Computed values

[PBEsol] SnIrNb in F-43m, cubic, +1.6% biaxial strain in the (001) plane: mean atomic volume = 19.8 Å³ per atom
[HSE06] PdFe₄Hf in F-43m, cubic: mean atomic volume = 14.3 Å³ per atom